DFT results

Formula	Case	Theory	Absolute value of the imaginary frequency [1/cm]	Hirshfeld charge of the first reactant fragment [e]	Fragment spin population of reactant 1
the transition state of the gas-phase protolysis ReCl5 + (CH3)2NNH2 → Re(CH3N(CH3)NH)Cl4 + HCl	triplet path	ωB97X-D3(BJ)	982	-0.43	2.02